| Compound | Symmetry | Method | Remark | Relative energy E_rel (reference: P-3m1 structure) [meV atom⁻¹] |
|---|---|---|---|---|
| dihafnium nitride | R-3m | HSE06 | doubtful: it includes the strain energy of another functional's geometry | 113.6 |
| Sc3C2 | R-3m | AM05 | doubtful: it includes the strain energy of another functional's geometry | 8.71 |